Simulation summary

crystal & space group & functional & result \\
\hline
MgTi$_{2}$Mo & No. 123 & PET-OMAD-S (machine-learned potential) & single-crystal elastic constant C44 43.28 GPa; ν$_{VRH}$ 0.313; longitudinal sound velocity v$_{l}$ (polycrystalline) 5.141 km/s; polycrystalline shear wave velocity 2.682 km/s; Θ$_{D}$ (elastic) 345.8 K \\
BaHfAs$_{2}$ & No. 166 & PET-OMat-S (machine-learned potential) & single-crystal elastic constant C44 51.80 GPa; ν$_{VRH}$ 0.258; longitudinal sound velocity v$_{l}$ (polycrystalline) 4.003 km/s; polycrystalline shear wave velocity 2.288 km/s; Θ$_{D}$ (elastic) 252.4 K \\
In$_{4}$Ga$_{3}$N$_{7}$ & No. 119 & GFN1-xTB (tight binding) & single-crystal elastic constant C44 45.71 GPa; ν$_{VRH}$ 0.310; empirically predicted hardness H$_{V}$ 5.653 GPa \\
Ta$_{4}$Nb$_{5}$ & No. 164 & PET-OMat-S (machine-learned potential) & single-crystal elastic constant C44 27.67 GPa; ν$_{VRH}$ 0.452; longitudinal sound velocity v$_{l}$ (polycrystalline) 4.069 km/s; polycrystalline shear wave velocity 1.206 km/s; Θ$_{D}$ (elastic) 155.4 K \\